Calculated properties

Compound & System & Functional & Remark & ¹⁷O quadrupolar coupling constant C_Q [MHz] \\
\hline
amorphous InGaZnO4 & O atom (bonded to 3 In; 2.99 Å from the defect) at an O vacancy holding one H (charge -1; as H on metal; the missing O was bonded to 1 In, 1 Ga and 2 Zn; nearest metals Ga at 1.7 Å, Zn at 2.0 Å, Zn at 2.4 Å, In at 3.1 Å and Ga at 3.2 Å) & LAK on r2SCAN geometries & such values missed their lab check; a learned potential made the glass; it may ionize in a larger cell; metals trap two of the electrons, and in HSE06 such forms are almost never as stable as charge +1 & 4.91 \\